crystal, functional, result
oxygen on Ni_ML/Cu(111), BEEF-vdW (Quantum ESPRESSO), adsorption energy E_ads of O at 1/4 monolayer -2.52 eV; adsorption energy E_ads of the O added between 1/4 and 1/2 ML -1.62 eV; adsorption energy of oxygen on increasing the coverage from 1/2 to 1 ML -0.0863 eV; work function change at 1/4 ML 0.51 eV
O on Fe(110) under +9% strain, BEEF-vdW (VASP), adsorption energy E_ads of O at 1/4 monolayer -3.24 eV; out-of-plane O vibration frequency at 1/4 monolayer 405 1/cm
O* on the Ni monolayer of Ni/Rh/Cu(111) with +5% applied strain, PET-MAD (a learned potential), adsorption energy E_ads of O at 1/4 monolayer -4.13 eV; adsorption energy E_ads of the O added between 1/4 and 1/2 ML -3.46 eV; adsorption energy of oxygen on increasing the coverage from 1/2 to 1 ML -2.10 eV; out-of-plane O vibration frequency at 1/4 monolayer 447 1/cm
atomic oxygen on the Hf monolayer supported on Pt(111) at a strain of +7%, PET-MAD (a learned potential), adsorption energy E_ads of O at 1/4 monolayer -7.17 eV; adsorption energy E_ads of the O added between 1/4 and 1/2 ML -6.49 eV; adsorption energy of oxygen on increasing the coverage from 1/2 to 1 ML -6.56 eV; out-of-plane O vibration frequency at 1/4 monolayer 487 1/cm
O* on the Zn monolayer of Zn/Os/Re(0001) with +4.3% applied strain, PET-MAD (a learned potential), adsorption energy E_ads of O at 1/4 monolayer -3.72 eV; adsorption energy E_ads of the O added between 1/4 and 1/2 ML -3.48 eV; adsorption energy of oxygen on increasing the coverage from 1/2 to 1 ML -1.59 eV; out-of-plane O vibration frequency at 1/4 monolayer 344 1/cm
O/Ir(111) adsorption system, "BEEF-vdW (VASP, free layers: 2, layers: 4)", adsorption energy E_ads of O at 1/4 monolayer -1.50 eV; out-of-plane O vibration frequency at 1/4 monolayer 464 1/cm
O* on the Ni monolayer of Ni/Re/Ru(0001) with -2.5% applied strain, PET-MAD (a learned potential), adsorption energy E_ads of O at 1/4 monolayer -3.39 eV; adsorption energy E_ads of the O added between 1/4 and 1/2 ML -2.61 eV; adsorption energy of oxygen on increasing the coverage from 1/2 to 1 ML -1.43 eV; out-of-plane O vibration frequency at 1/4 monolayer 469 1/cm
O on Na(110) under +0.8% strain, PET-MAD (a learned potential), adsorption energy E_ads of O at 1/4 monolayer -4.14 eV; adsorption energy E_ads of the O added between 1/4 and 1/2 ML -4.21 eV; adsorption energy of oxygen on increasing the coverage from 1/2 to 1 ML -4.33 eV; out-of-plane O vibration frequency at 1/4 monolayer 258 1/cm
O* on the Ir monolayer of Ir/Os/Ru(0001) with +2.5% applied strain, PET-MAD (a learned potential), adsorption energy E_ads of O at 1/4 monolayer -2.62 eV; adsorption energy E_ads of the O added between 1/4 and 1/2 ML -2.11 eV; adsorption energy of oxygen on increasing the coverage from 1/2 to 1 ML -0.84 eV; out-of-plane O vibration frequency at 1/4 monolayer 453 1/cm
O* on the Ni monolayer of Ni/Cu/Co(0001) with +3.6% applied strain, r2SCAN (our DFT code), adsorption energy E_ads of O at 1/4 monolayer -3.00 eV; adsorption energy E_ads of the O added between 1/4 and 1/2 ML -2.02 eV; adsorption energy of oxygen on increasing the coverage from 1/2 to 1 ML -0.552 eV; out-of-plane O vibration frequency at 1/4 monolayer 478 1/cm
oxygen on a monolayer of Pt on Zn on Pt(111) at +3% strain, "r2SCAN (VASP, four layers)", adsorption energy E_ads of O at 1/4 monolayer -0.749 eV; work function change at 1/4 ML 0.18 eV; out-of-plane O vibration frequency at 1/4 monolayer 430 1/cm
oxygen on Ni(111) at +2% strain, r2SCAN (our DFT code), adsorption energy E_ads of O at 1/4 monolayer -2.50 eV; adsorption energy E_ads of the O added between 1/4 and 1/2 ML -1.89 eV; adsorption energy of oxygen on increasing the coverage from 1/2 to 1 ML -0.307 eV; out-of-plane O vibration frequency at 1/4 monolayer 484 1/cm